DFT results

HISS gives near-interface C interstitial in nitrided SiO2/4H-SiC on the polar faces (0.6 Å into the amorphous SiO2 from interface 2, the C face, (000-1), of 4H-SiC against nitrided SiO2, bonded to 1 C + 1 O at charge +2, bonded to 1 C + 1 O + 1 Si at charge -2) (remark: one site in one model; includes a wider rearrangement of the stack; the defect moves or rebonds away from this site; the same calculation in HSE06 missed its lab check) a 0/-1 CTL referenced to the 4H-SiC VBM of 3.50 eV.